* Ta3Mo7 (C2/m, monoclinic): DFT-r2SCAN unscreened free-carrier plasma energy ħω_p 7.07 eV, smallest principal Drude plasma energy ħω_p 6.80 eV, lowest plasmon frequency 11.44 eV, negative of the ratio of the real to the imaginary part of the permittivity at 633 nm 0.06, solar energy absorption of an opaque layer 34 %, VLT (10 nm film) 17 %
* Y2Ir2Sn (C2/c, monoclinic): DFT-r2SCAN unscreened free-carrier plasma energy ħω_p 2.58 eV, smallest principal Drude plasma energy ħω_p 2.25 eV, lowest plasmon frequency 13.91 eV, solar energy absorption of an opaque layer 48 %, VLT (10 nm film) 29 %, bandwidth of hyperbolic dispersion 0.00 eV
* Ca4As2N (I4/mmm, tetragonal): DFT-r2SCAN unscreened free-carrier plasma energy ħω_p 2.45 eV, smallest principal Drude plasma energy ħω_p 1.97 eV, lowest plasmon frequency 1.57 eV, width of the transparent window on the high-energy side of the plasmon 1.29 eV, solar energy absorption of an opaque layer 68 %, VLT (10 nm film) 94 %
* CaIr2P (I4_1/amd, tetragonal): DFT-r2SCAN unscreened free-carrier plasma energy ħω_p 1.67 eV, smallest principal Drude plasma energy ħω_p 1.60 eV, lowest plasmon frequency 18.26 eV, solar energy absorption of an opaque layer 46 %, VLT (10 nm film) 20 %, bandwidth of hyperbolic dispersion 0.00 eV
* YScCu10 (Pmmm): DFT-r2SCAN unscreened free-carrier plasma energy ħω_p 5.62 eV, smallest principal Drude plasma energy ħω_p 4.38 eV, lowest plasmon frequency 10.62 eV, negative of the ratio of the real to the imaginary part of the permittivity at 633 nm 0.63, solar energy absorption of an opaque layer 29 %, VLT (10 nm film) 36 %
* BaYPd2Ga2 (P-3m1, trigonal): DFT-r2SCAN unscreened free-carrier plasma energy ħω_p 4.35 eV, smallest principal Drude plasma energy ħω_p 2.32 eV, lowest plasmon frequency 11.55 eV, negative of the ratio of the real to the imaginary part of the permittivity at 633 nm 0.51, solar energy absorption of an opaque layer 37 %, VLT (10 nm film) 43 %
* Sc6Ge2SiTe3 (C2/m, monoclinic): DFT-r2SCAN unscreened free-carrier plasma energy ħω_p 2.23 eV, smallest principal Drude plasma energy ħω_p 2.12 eV, lowest plasmon frequency 16.32 eV, solar energy absorption of an opaque layer 56 %, VLT (10 nm film) 35 %, bandwidth of hyperbolic dispersion 0.00 eV
* LaRuRh2Ga4 (R-3m): DFT-r2SCAN unscreened free-carrier plasma energy ħω_p 3.95 eV, smallest principal Drude plasma energy ħω_p 2.01 eV, lowest plasmon frequency 16.05 eV, solar energy absorption of an opaque layer 46 %, VLT (10 nm film) 29 %, bandwidth of hyperbolic dispersion 0.00 eV
* BaLaNiO4 (I4mm): r2SCAN+U unscreened free-carrier plasma energy ħω_p 2.09 eV, smallest principal Drude plasma energy ħω_p 0.64 eV, lowest plasmon frequency 1.37 eV, width of the transparent window on the high-energy side of the plasmon 0.00 eV, solar energy absorption of an opaque layer 77 %, VLT (10 nm film) 80 %
* RhPt (C2/m, monoclinic): DFT-r2SCAN unscreened free-carrier plasma energy ħω_p 7.79 eV, smallest principal Drude plasma energy ħω_p 6.89 eV, negative of the ratio of the real to the imaginary part of the permittivity at 633 nm 1.2, solar energy absorption of an opaque layer 17 %, VLT (10 nm film) 13 %, bandwidth of hyperbolic dispersion 0.00 eV
* La5AuGa4Al15 (I4mm, tetragonal): DFT-r2SCAN unscreened free-carrier plasma energy ħω_p 3.06 eV, smallest principal Drude plasma energy ħω_p 2.75 eV, lowest plasmon frequency 13.54 eV, negative of the ratio of the real to the imaginary part of the permittivity at 633 nm 0.20, solar energy absorption of an opaque layer 37 %, VLT (10 nm film) 19 %
* Y3Ga8Al3 (Immm): DFT-r2SCAN unscreened free-carrier plasma energy ħω_p 4.31 eV, smallest principal Drude plasma energy ħω_p 3.61 eV, lowest plasmon frequency 14.42 eV, negative of the ratio of the real to the imaginary part of the permittivity at 633 nm 0.33, solar energy absorption of an opaque layer 31 %, VLT (10 nm film) 14 %
* Pd2CuZn (Fm-3m, cubic): DFT-r2SCAN unscreened free-carrier plasma energy ħω_p 5.87 eV, negative of the ratio of the real to the imaginary part of the permittivity at 633 nm 0.49, solar energy absorption of an opaque layer 37 %, VLT (10 nm film) 28 %, average interband dielectric loss factor ε″ over the 800–2500 nm band 26
* SrAu2Sn2 (P2_1/m, monoclinic): DFT-r2SCAN unscreened free-carrier plasma energy ħω_p 5.10 eV, smallest principal Drude plasma energy ħω_p 4.17 eV, lowest plasmon frequency 11.86 eV, negative of the ratio of the real to the imaginary part of the permittivity at 633 nm 0.57, solar energy absorption of an opaque layer 37 %, VLT (10 nm film) 38 %
* BaCa2Ag4 (Immm, orthorhombic): DFT-r2SCAN unscreened free-carrier plasma energy ħω_p 3.85 eV, smallest principal Drude plasma energy ħω_p 3.52 eV, lowest plasmon frequency 8.02 eV, negative of the ratio of the real to the imaginary part of the permittivity at 633 nm 1.1, solar energy absorption of an opaque layer 32 %, VLT (10 nm film) 43 %
* SrMgRhCu (R3m, rhombohedral): DFT-r2SCAN unscreened free-carrier plasma energy ħω_p 4.45 eV, smallest principal Drude plasma energy ħω_p 3.30 eV, lowest plasmon frequency 6.29 eV, negative of the ratio of the real to the imaginary part of the permittivity at 633 nm 0.18, solar energy absorption of an opaque layer 43 %, VLT (10 nm film) 35 %